DFT results

Mg₃Pd₄Zn₂ in P3̄m1; PBEsol; lowest zone-centre optic mode frequency (negative when imaginary) 69.17 cm⁻¹; phonon-limited in-plane resistivity ρ_ab at 300 K 7.950 μΩ·cm; e-ph resistivity at 300 K (I ∥ c) 13.05 μΩ·cm; electron-phonon coupling constant λ 0.286; mean free path l_e of conduction electrons at 300 K 17.05 nm
AgNaCdSiS₄ in I4̄; r2SCAN; lowest zone-centre optic mode frequency (negative when imaginary) 42.32 cm⁻¹; ε_∞ (isotropic average) 4.836; long-wavelength index of refraction (isotropic average) 2.199; birefringence n_∥ − n_⊥ relative to the optic axis -0.029
MgYAu₂Cd₂ in P3̄m1; r2SCAN; lowest zone-centre optic mode frequency (negative when imaginary) 46.90 cm⁻¹
In₅Al₂As₄P₃ in R3m; r2SCAN; lowest zone-centre optic mode frequency (negative when imaginary) 29.64 cm⁻¹
Hg₅SSeTe₃ in R3m, -1% axial strain in the [0001] direction; Stillinger-Weber (force field); lowest zone-centre optic mode frequency (negative when imaginary) 22.74 cm⁻¹
Cu₃NbSeTe₃ in R3m; r2SCAN; lowest zone-centre optic mode frequency (negative when imaginary) 65.68 cm⁻¹; ε_∞ (isotropic average) 8.476; long-wavelength index of refraction (isotropic average) 2.911
Al₃NPAs in Imm2; PET-OMat-S (machine-learned potential); lowest zone-centre optic mode frequency (negative when imaginary) 100.8 cm⁻¹; Tr(κ_L)/3 at 300 K 21.46 W/mK; lattice thermal conductivity (κ_xx + κ_yy + κ_zz)/3 at 300 K with one isotope per element 21.46 W/mK
LiZnNO₄ in I4̄; r2SCAN; lowest zone-centre optic mode frequency (negative when imaginary) 141.3 cm⁻¹
H₄GeNCl₃ in R3, at 1 gigapascals; MACE-MPA-0+D3(BJ) (machine-learned potential); lowest zone-centre optic mode frequency (negative when imaginary) 50.55 cm⁻¹
SrLa₂SnO₆ in R3̄, -3% axial strain in the [112̄0] direction; r2SCAN; lowest zone-centre optic mode frequency (negative when imaginary) 96.80 cm⁻¹; ε_∞ (isotropic average) 4.030; long-wavelength index of refraction (isotropic average) 2.008
LiPd₂Au₉ in P3̄m1; PBEsol; lowest zone-centre optic mode frequency (negative when imaginary) 51.96 cm⁻¹
2H-GaP, at 1 gigapascals; r2SCAN; lowest zone-centre optic mode frequency (negative when imaginary) 80.86 cm⁻¹; ε_∞ (isotropic average) 9.145; long-wavelength index of refraction (isotropic average) 3.024 [expt.: GaP (F-43m) at ambient pressure: refractive index = 3.2 (optical region); GaP (zincblende, F-43m) at ambient pressure: electronic permittivity = 9.11 (300 K, derived from refractive index data)]
Co₄Rh in I4/m, under biaxial strain of +2% in the (001) plane; r2SCAN; lowest zone-centre optic mode frequency (negative when imaginary) 170.6 cm⁻¹
ZnTe in P6₄22, under biaxial strain of -2.4% in the (112̄0) plane; BEEF-vdW; lowest zone-centre optic mode frequency (negative when imaginary) 10.49 cm⁻¹
Zn₃PI₃ in Pm; r2SCAN; lowest zone-centre optic mode frequency (negative when imaginary) 38.59 cm⁻¹; ε_∞ (isotropic average) 5.381; long-wavelength index of refraction (isotropic average) 2.320
Be₃CdZn₂S₆ in P3m1; PBEsol; lowest zone-centre optic mode frequency (negative when imaginary) 37.61 cm⁻¹; ε_∞ (isotropic average) 5.825; Tr(κ_L)/3 at 300 K 10.50 W/mK; κ_lat ⊥ c at 300 K 13.88 W/mK; lattice thermal conductivity (κ_xx + κ_yy + κ_zz)/3 at 300 K with one isotope per element 10.95 W/mK; long-wavelength index of refraction (isotropic average) 2.413
cuprite (Cu₂O), +4.5% shear deformation between [110] and [001]; LDA; lowest zone-centre optic mode frequency (negative when imaginary) 50.76 cm⁻¹
ScTeH in P6̄m2; PBEsol; lowest zone-centre optic mode frequency (negative when imaginary) 219.2 cm⁻¹
Lu₂SiSe in R3̄m; PET-OMAD-S (machine-learned potential); lowest zone-centre optic mode frequency (negative when imaginary) 88.44 cm⁻¹
Y₂RuPdZn in Imm2, at the lattice parameters of Y₂RuNiZn; PET-OMat-S (machine-learned potential); lowest zone-centre optic mode frequency (negative when imaginary) 98.56 cm⁻¹
In₂B₂AsP₃ in Pm; r2SCAN; lowest zone-centre optic mode frequency (negative when imaginary) 45.06 cm⁻¹
InGaPSb in R3m; PBEsol; lowest zone-centre optic mode frequency (negative when imaginary) 29.82 cm⁻¹
SiCl₃ in R3̄, at 6 gigapascals; HSE06+D3; lowest zone-centre optic mode frequency (negative when imaginary) 56.44 cm⁻¹
BaAl₂H₂ in P3̄m1; HSEsol; lowest zone-centre optic mode frequency (negative when imaginary) 141.3 cm⁻¹